Compound, Symmetry, Case, Theory, Result, measured
Ag4 Li2 Ni1 Pt1, R-3m, -, PBE, theoretical density 9.327 g/cm3; mean distance to the closest neighbouring atom 2.659 angstrom; a 4.445 angstrom; c 21.82 angstrom; mean Ag-site bond distance (CN = 8) 2.728 angstrom, -
K2 O6 Ta1 V1, P4mm, -, PBE, theoretical density 4.516 g/cm3; mean distance to the closest neighbouring atom 2.029 angstrom; a 3.739 angstrom; c 10.68 angstrom; mean V-site bond distance (CN = 6) 2.156 angstrom, -
In4Te2SeS, P3m1, P3m1 order with 12% unlike pairs, PBE+D3(BJ), theoretical density 5.475 g/cm3; mean distance to the closest neighbouring atom 2.727 angstrom; a 4.154 angstrom; c 33.51 angstrom, -
Hf1 O2, P42/nmc, at 9 GPa, r2SCAN, theoretical density 11.10 g/cm3; mean distance to the closest neighbouring atom 2.048 angstrom; shortest Hf nearest-neighbor distance 2.048 angstrom, Hf1 O2 (phase not stated) at ambient pressure: density = 10.2 g/cm³